Calculated properties

Task: estimate the r²SCAN+rVV10 result for one H2 molecule in amorphous Si4O5N2 (at one cell's bottleneck, in a ring of 6 Si, 1 N and 5 O atoms, centred 2.11 Å from the nearest atom of the undisturbed glass, closest contact H to O 2.17 Å) (remark: a learned potential made the glass).
Answer: jump length across the barrier 4.7 Å, max. net displacement of a matrix atom in the diffusion jump 0.0 Å, saddle-point energy of that single hop relative to its higher-energy endpoint (lower-precision settings) 0.62 eV and saddle-point energy of that single hop relative to its lower-energy endpoint (lower-precision settings) 0.62 eV

Task: estimate the DFT-r2SCAN result for IrAl (CsCl prototype), Σ5 (310)[001] symmetric tilt GB, Mn on Al site (substituting on the most open Al site, one solute atom per 0.85 nm²) (remark: not checked against measurements).
Answer: E_seg relative to a substitutional site in bulk IrAl (negative if bound) -0.06 eV

Task: estimate the HSE06 (partly with r²SCAN force constants) + T-matrix and Boltzmann transport result for interstitial Na (Na_i) in BN (F-43m) (charge +1, no free-carrier scattering, 1e20 defects/cm³) (remark: the same calculation in r2SCAN missed its lab check on dopants that give free carriers; the defect's scattering is probably a little low).
Answer: κph at 300 K for a 20 nm phonon-boundary scattering length 49.7 W m-1 K-1, κph at 300 K for a 100 nm phonon-boundary scattering length 105 W m-1 K-1 and κph at 300 K for a 1000 nm phonon-boundary scattering length 185 W m-1 K-1

Task: estimate the PBE0-D3(BJ)//ωB97X-D3(BJ) result for the gas-phase protolysis Ir(MeCp)(cod) + HCl → Ir(cod)Cl + MeCpH (MeCpH: 1-methylcyclopentadiene, cod: 1,5-cyclooctadiene) (remark: the same calculation in ωB97M-V missed its lab check on transition metals' reaction enthalpies).
Answer: enthalpy of reaction at 298 K 101.6 kJ mol⁻¹

Q: What does DFT-r2SCAN give for a Zn atom (neighbours O at 1.99, 2.04, 2.09, 2.11 and 2.15 Å; nearest metal Zn at 3.01 Å; 3.95 Å from the defect) at interstitial H (charge 0; as H on metal; nearest metals Zn at 1.8 Å, Zn at 1.8 Å, Zn at 2.6 Å, Zn at 2.7 Å and Zn at 3.1 Å) in amorphous Ga-Zn oxide (Ga:Zn = 1:5) (remark: a learned potential made the glass; the structure isn't a minimum in HSE06; the isotropic part lacks core polarization; this form is never the stable one in HSE06)?
A: The isotropic value of the ⁶⁷Zn hyperfine A tensor is -10.8 MHz, the ⁶⁷Zn hyperfine principal value (smallest in magnitude) is -8.8 MHz, the principal value of A(⁶⁷Zn) with the second-largest magnitude is -10.1 MHz and the largest-magnitude principal value of the ⁶⁷Zn hyperfine tensor is -13.6 MHz.

Q: What does HSE06 (partly with r²SCAN force constants) + T-matrix give for Cl on P's site in zinc-blende BP (F-43m) (charge +2) (remark: not checked against measurements; from a small supercell, whose images affect the defect strongly)?
A: The resonance frequency for phonon scattering is 4.2 THz.

Task: estimate the rev-vdW-DF2 result for CH3NHCCH2 adsorbed on Ru(0001).
Answer: shortest adsorbate-to-substrate C–Ru bond distance 2.05 Å, shortest adsorbate-to-substrate N–Ru bond distance 2.18 Å, C–C bond length in the adsorbate 1.42 Å and longest C-N bond length in the adsorbate 1.47 Å

Q: What does one-shot HSE06 on r²SCAN+rVV10 orbitals and geometries give for a free-standing (001) film of 6 cation layers cut from polar orthorhombic (Pca21) HfO2 (polar axis c, with 4 H2O taken up on each face per 26 Å² cell, faces named by its polarization as cut) (remark: not checked against measurements; the film left that phase as it relaxed, and what it became depends on the search; some molecules are loosely bound and turn easily; sensitive to the arrangement of H; the k-mesh can miss a band edge)?
A: The ionization potential of the positively poled surface is 5.84 eV, the ionization potential (IP) of the negative polar face is 6.47 eV, the Eea (positively polarised face) is 0.98 eV, the electron affinity of the negative polar surface is 1.60 eV and the calculated Eg (counting any surface states) is 4.87 eV.